First-principles data

adsorbed CH3CH2OH on Ru(0001) with preadsorbed PF3 at 2.9 per nm², cell cross-section 1.02 nm^2 | r2SCAN+rVV10//rev-vdW-DF2 (remark: the same calculation in rev-vdW-DF2 missed its lab check on clean surfaces) | E_ads (negative if bound) -1.19 eV | coverage-induced change in adsorption energy from the clean surface (positive if weaker) -0.18 eV
wurtzite aluminium nitride, N–Sc defect pair (N_i–Sc_Al), Cs geometry, charge q = 0 | HSE06 at r2SCAN's lattice | N-N bond distance at the defect site 1.339 Å
baddeleyite-type hafnium(IV) oxide, Nb–Ba defect pair (NbHf–BaHf), charge 0, spin 1/2, about C1 symmetry, nucleus: Hf with 7 O at 1.97 to 2.46 Å, 2.26 Å from the atom with the most spin | HSE06 (remark: this charge is never the stable one; the isotropic part lacks core polarization) | Hf-177 isotropic HFCC -21.5 MHz | ¹⁷⁷Hf dipolar HFC A_dip (A∥ = A_iso + 2A_dip) -0.59 MHz
zinc-blende InP (space group F-43m), Tc on In's site, in its lowest form at each charge | DD-r2SCAN | triply degenerate eigenvalue of the elastic dipole tensor (q = 0, > 0 for dilatation of the crystal) -6.8 eV
YPtGe2 (space group Immm, orthorhombic), relaxed using the r2SCAN functional, a the shortest axis and c the longest | r2SCAN with spin–orbit coupling + Boltzmann transport with a constant mean free path (remark: not checked against measurements) | [ρ(B) − ρ(0)]/ρ(0) (orbital, B ⊥ J, mean of three axes, Bλ = 100 T nm) 2.3 % | [ρ(B) − ρ(0)]/ρ(0) (orbital, B ⊥ J, mean of three axes, Bλ = 1000 T nm) 62 % | longitudinal orbital MR ratio [ρ(B) − ρ(0)]/ρ(0) at Bℓ = 100 T nm, three-axis mean 1.1 % | longitudinal orbital MR ratio [ρ(B) − ρ(0)]/ρ(0) at Bℓ = 1000 T nm, three-axis mean 26 %
monoclinic gallium sesquioxide, Li–Cl defect pair (LiGa–ClO), charge 0, spin 1/2, on the Ga site with 4 O at a mean 1.84 Å and the O site with 3 Ga at a mean 1.91 Å, about C1 symmetry, nucleus: Li with 3 O at 1.78 to 1.88 Å and 1 Cl at 2.27 Å, part of the defect, 1.88 Å from the atom with the most spin | HSE06 (remark: the sign means little, as η is near 1) | ⁷Li quadrupole coupling constant (QCC) -0.31 MHz | nuclear quadrupole coupling asymmetry η 0.91
one Ne atom on free-standing monolayer 1H-MoS2 with two neighbouring S vacancies in the upper face | HSE06-D3(BJ) on r2SCAN+rVV10 geometries (remark: r2SCAN+rVV10 missed its lab check on the few such cases measured; bonds of the sheet break open; new bonds form within the sheet; partly strain, at r2SCAN+rVV10's lattice constant) | ΔE_TS for permeation (vs. free gas) 7.31 eV | ΔE‡ for permeation from the upper-side physisorbed minimum 7.37 eV
bare anatase-phase TiO2 (101) substrate, C atom (bonded to O and 2 C; one of 2 alike) of intact adsorbed acetylacetone (enol), adsorbed at a surface density of 0.86 × 10¹⁴ per cm² | r2SCAN on r2SCAN+rVV10 geometries | Q_Bader of C (ground state) 0.81 e